r2SCAN predicts that CNb₂Si in P6₃/mmc, hexagonal has an elastic shear modulus of 118 GPa and a Young's modulus E of 299 GPa.